DFT results

Formula; Symmetry; System; Theory; Density of states within about 0.4 eV of the Fermi energy [states/eV per atom]
tetragonal AgCoBa2N; #123; nitrogen-site chlorine (Cl_N), on 1 of 6 sublattice sites; DFT-HSE06; 0.393